r2SCAN meta-GGA run on Ir (space group Fm-3m), Al-N pair (Al on Ir's site and interstitial N), 108-site supercell finished: Al–N distance in the lowest-energy configuration found = 1.79 Å
HSE06 at r²SCAN's lattice run on baddeleyite-type HfO2, H at an interstitial site neighboring N at an interstitial site, charge +2, C1 symmetry, local vibrational mode: the 3rd highest of 4, a bend or wag of H across its bond to N (remark: the structure may be metastable in r2SCAN) finished: harmonic frequency ω = 1359 cm^-1